| Compound | Case | Functional | Remark | Result |
|---|---|---|---|---|
| splitting of Si(OH)$_3$-OH at its Si-O bond by HF$_2$⁻ dissolved in water | 3 extra explicit H2O, [etchant] = 1 M, associative pathway | LC-ωPBE-D3(BJ)/SMD//B3LYP-D4 | this method missed its lab check; the change with temperature is unreliable | per-bond log10 TST rate (rate in s⁻¹) for 1 M etchant at T = 80 °C 3.1 |
| Si–O bond cleavage in SiH$_3$-OH by F⁻ in aqueous solution | 3 extra explicit H2O, [etchant] = 1 M, associative pathway | ωB97M-V/C-PCM//B3LYP-D4 | this method missed its lab check; the change with temperature is unreliable; rough, as its top isn't a saddle | per-bond log10 TST rate (rate in s⁻¹) for 1 M etchant at T = 80 °C -0.9 |
| reaction Ge(GeH$_3$)$_3$-GeH$_3$ + HF$_2$⁻ (Ge-Ge cleavage, aqueous, Ge cluster model) | 3 additional explicit water molecules, 1 M etchant, direct pathway without adduct formation | PBE0-D3(BJ)/SMD//B3LYP-D4 | this method missed its lab check; the change with temperature is unreliable; ωB97M-V's barriers for Ge and SiGe are far above those from measured etch rates | per-bond log10 TST rate (rate in s⁻¹) for 1 M etchant at T = 80 °C -14.5 |
| Si–H oxidation in SiH(SiH$_3$)$_2$–H (Si cluster model) by HOCl(aq) | 3 extra explicit waters, c(etchant) = 1 mol/L, oxidation in one step | LC-ωPBE-D3(BJ)/SMD//B3LYP-D4 | this method missed its lab check; the change with temperature is unreliable; B3LYP-D4 and ωB97M-V disagree, so the saddle may be misplaced | per-bond log10 TST rate (rate in s⁻¹) for 1 M etchant at T = 80 °C -14.0 |
| the aqueous cleavage of the Hf-O bond of Hf(OH)3-OAl(OH)2(H2O) (a cluster model of doped or mixed HfO2) by HF | 3 further explicit waters, etchant at 1 mol/L, a path on which the metal first binds the new group | PBE0-D3(BJ)/SMD//B3LYP-D4 | this method missed its lab check; the change with temperature is unreliable; the metal has fewer neighbors than in many solids, so may react far more easily than its film; the metal may hold too few waters; ωB97M-V's barriers on metals are below measured ones; forms with a further bridge, which can be much lower, were left out | per-bond log10 TST rate (rate in s⁻¹) for 1 M etchant at T = 80 °C 4.8 |
| neutral Ge–Sn bond hydrolysis in GeF$_3$–SnH$_3$ (GeSn cluster model) in water | associative route in pure H₂O, 3 explicit waters in addition to the reactants | LC-ωPBE-D3(BJ)/SMD//B3LYP-D4 | this method missed its lab check; the change with temperature is unreliable | lg(k/s⁻¹) per bond from Eyring theory in pure H2O at 80 °C -15.5; lg(k/s⁻¹) per bond from Eyring theory in pure H2O at 160 °C -12.1 |
| TaO(OH)$_2$-OTaO(OH)$_2$ + 2 HF reaction (aqueous, Ta-O cleavage, Ta$_2$O$_5$ cluster model) | microsolvated by 3 additional H2O, c(preassociated etchant) = 1 mol/L, entering ligand first adds to the metal center | r2SCAN-D4/SMD//B3LYP-D4 | this method missed its lab check; the change with temperature is unreliable; the metal has fewer neighbors than in many solids, so may react far more easily than its film; the metal may hold too few waters; ωB97M-V's barriers on metals are below measured ones; forms with a further bridge, which can be much lower, were left out | log10 k (Eyring, per bond, k in s⁻¹, 80 °C, 1 M preassociated etchant) 2.6 |
| the aqueous cleavage of the Si-N bond of Si(NHSiH3)2(OH)-NHSiH3 (a cluster model of silicon nitride) by water (helped by ethylenediamine) | 3 further explicit waters, etchant at 1 mol/L, associative path | r2SCAN-D4/SMD//B3LYP-D4 | this method missed its lab check; the change with temperature is unreliable; ωB97M-V's Si-N barriers are far below those from measured etch rates | per-bond log10 TST rate (rate in s⁻¹) for 1 M etchant at T = 80 °C 2.3 |
| the aqueous cleavage of the Si-Si bond of SiH(OH)-SiH2 in the ring SiH(OH)(SiH2)3 (a cluster model of amorphous silicon) by OH⁻ | 3 further explicit waters, etchant at 1 mol/L, associative path | ωB97M-V/C-PCM//B3LYP-D4 | this method missed its lab check; the change with temperature is unreliable | per-bond log10 TST rate (rate in s⁻¹) for 1 M etchant at T = 80 °C 5.8 |
| neutral Ta–O bond hydrolysis in TaO(OH)$_2$–OTaO(OH)$_2$ (Ta$_2$O$_5$ cluster model) in water | hydrolysis in pure water, 3 additional explicit water molecules | r2SCAN-D4/SMD//B3LYP-D4 | this method missed its lab check; the change with temperature is unreliable; the metal has fewer neighbors than in many solids, so may react far more easily than its film; the metal may hold too few waters; ωB97M-V's barriers on metals are below measured ones; forms with a further bridge, which can be much lower, were left out | lg(k/s⁻¹) per bond from Eyring theory in pure H2O at 80 °C 3.5; lg(k/s⁻¹) per bond from Eyring theory in pure H2O at 160 °C 5.2 |
| oxidative attack of peracetic acid on the Si–Sn bond of Si(OH)$_3$–SnH$_3$ (a cluster mimicking SiGeSn) in aqueous medium | 3 extra explicit H2O, [etchant] = 1 M, multistep oxidation pathway | r2SCAN-D4/SMD//B3LYP-D4 | this method missed its lab check; the change with temperature is unreliable | per-bond log10 TST rate (rate in s⁻¹) for 1 M etchant at T = 80 °C 1.7 |
| the aqueous cleavage of the Ge-H bond of GeH(GeH3)2-H (a cluster model of germanium) by HF | no further explicit waters, etchant at 1 mol/L, direct path with no adduct | DLPNO-CCSD(T)/CBS//B3LYP-D4 plus ωB97M-V/SMD solvation | this method missed its lab check; the change with temperature is unreliable; ωB97M-V's barriers for Ge and SiGe are far above those from measured etch rates | per-bond log10 TST rate (rate in s⁻¹) for 1 M etchant at T = 80 °C -15.8 |
| TaO(OH)$_2$–OTaO(OH)$_2$ + H$_3$O⁺(aq) (Ta–O acid hydrolysis, Ta$_2$O$_5$ cluster model) | hydrolytic pathway, 1 M etchant, 4 added explicit waters | PBE0-D3(BJ)/SMD//B3LYP-D4 | this method missed its lab check; the change with temperature is unreliable; the metal has fewer neighbors than in many solids, so may react far more easily than its film; the metal may hold too few waters; ωB97M-V's barriers on metals are below measured ones; forms with a further bridge, which can be much lower, were left out | per-bond log10 TST rate (rate in s⁻¹) for 1 M etchant at T = 80 °C 3.2; per-bond log10 TST rate (rate in s⁻¹) for 1 M etchant at T = 160 °C 5.0 |
| splitting of Si(CH$_3$)(OH)$_2$–OSiH$_3$ (a cluster mimicking low-k organosilica) at the Si–O bond by HF under aqueous conditions | 3 extra explicit H2O, [etchant] = 1 M, associative pathway | r2SCAN-D4/SMD//B3LYP-D4 | this method missed its lab check; the change with temperature is unreliable | per-bond log10 TST rate (rate in s⁻¹) for 1 M etchant at T = 80 °C 1.8 |
| Zn-O bond cleavage in Zn(OH)(H$_2$O)$_2$-OZn(OH)(H$_2$O)$_2$ (a cluster model for In, Ga, Zn or Sn oxides such as IGZO or ITO) by HF$_2$⁻ in aqueous solution | 3 added explicit waters, c(etchant) = 1 mol/L, via initial addition of the new group to the metal | LC-ωPBE-D3(BJ)/SMD//B3LYP-D4 | this method missed its lab check; the change with temperature is unreliable; the metal has fewer neighbors than in many solids, so may react far more easily than its film; the metal may hold too few waters; ωB97M-V's barriers on metals are below measured ones; forms with a further bridge, which can be much lower, were left out | per-bond log10 TST rate (rate in s⁻¹) for 1 M etchant at T = 80 °C 5.8 |
| aqueous-phase Si-Si bond-breaking reaction of HF$_2$⁻ with SiH$_2$-SiH$_2$ in cyclic SiH$_2$(SiH$_2$)$_3$ (a model compound for amorphous Si) | 3 extra explicit H2O, [etchant] = 1 M, associative pathway | ωB97M-V/C-PCM//B3LYP-D4 | this method missed its lab check; the change with temperature is unreliable | per-bond log10 TST rate (rate in s⁻¹) for 1 M etchant at T = 80 °C 3.2 |
| aqueous cleavage of the P-O bond of PO(OH)2-OSi(OH)3 (a cluster model of phosphosilicate glass) by F⁻ | 3 extra explicit H2O, [etchant] = 1 M, associative pathway | r2SCAN-D4/SMD//B3LYP-D4 | this method missed its lab check; the change with temperature is unreliable | per-bond log10 TST rate (rate in s⁻¹) for 1 M etchant at T = 80 °C -3.4 |
| NH$_3$-assisted Si-O hydrolysis step in aqueous etching of SiO$_2$ (modeled by the Si(OH)$_2$F-OSiH$_3$ cluster) | 3 extra explicit H2O, [etchant] = 1 M, associative pathway | r2SCAN-D4/SMD//B3LYP-D4 | this method missed its lab check; the change with temperature is unreliable | per-bond log10 TST rate (rate in s⁻¹) for 1 M etchant at T = 80 °C 6.1 |
| neutral Ge–Si bond hydrolysis in Ge(SiH$_3$)$_2$(OH)–SiH$_3$ (SiGe cluster model) in water | model with 3 extra explicit waters, reacting directly in pure water without forming an adduct | ωB97M-V/C-PCM//B3LYP-D4 | this method missed its lab check; the change with temperature is unreliable; ωB97M-V's barriers for Ge and SiGe are far above those from measured etch rates | lg(k/s⁻¹) per bond from Eyring theory in pure H2O at 80 °C -13.7; lg(k/s⁻¹) per bond from Eyring theory in pure H2O at 160 °C -10.3 |
| aqueous Ga(OH)$_2$(H$_2$O)-OGa(OH)$_2$(H$_2$O) + NH$_3$ reaction (Ga–O cleavage, Ga$_2$O$_3$ cluster model) | 3 added explicit waters, c(etchant) = 1 mol/L, via initial addition of the new group to the metal | PBE0-D3(BJ)/SMD//B3LYP-D4 | this method missed its lab check; the change with temperature is unreliable; the metal has fewer neighbors than in many solids, so may react far more easily than its film; the metal may hold too few waters; ωB97M-V's barriers on metals are below measured ones; forms with a further bridge, which can be much lower, were left out | per-bond log10 TST rate (rate in s⁻¹) for 1 M etchant at T = 80 °C 6.6 |
| Ge–H oxidation in Ge(GeH$_3$)$_2$(SiH$_3$)–H (SiGe model cluster) by HO$_2$⁻(aq) | 3 extra explicit waters, c(etchant) = 1 mol/L, oxidation in one step | PBE0-D3(BJ)/SMD//B3LYP-D4 | this method missed its lab check; the change with temperature is unreliable; B3LYP-D4 and ωB97M-V disagree, so the saddle may be misplaced; ωB97M-V's barriers for Ge and SiGe are far above those from measured etch rates | per-bond log10 TST rate (rate in s⁻¹) for 1 M etchant at T = 80 °C -3.5 |
| the aqueous cleavage of the Si-O bond of Si(OH)F2-OSiH3 (a cluster model of SiO2) by F⁻ | 1 further explicit water, etchant at 1 mol/L, associative path | PBE0-D3(BJ)/SMD//B3LYP-D4 | this method missed its lab check; the change with temperature is unreliable; with so few waters the separated reactants lie too high, so the etchant seems too reactive | per-bond log10 TST rate (rate in s⁻¹) for 1 M etchant at T = 80 °C 2.0 |
| the aqueous cleavage of the Si-O bond of Si(OH)3-OH by F⁻ with NH4⁺ | 3 further explicit waters, etchant at 1 mol/L, its parts already together, associative path | ωB97M-V/C-PCM//B3LYP-D4 | this method missed its lab check; the change with temperature is unreliable | log10 k (Eyring, per bond, k in s⁻¹, 80 °C, 1 M preassociated etchant) 4.6 |
| the aqueous cleavage of the Si-O bond of Si(OH)3-OSiF3 (a cluster model of SiO2) by F⁻ | 3 further explicit waters, etchant at 1 mol/L, associative path | r2SCAN-D4/SMD//B3LYP-D4 | this method missed its lab check; the change with temperature is unreliable | per-bond log10 TST rate (rate in s⁻¹) for 1 M etchant at T = 80 °C 8.2 |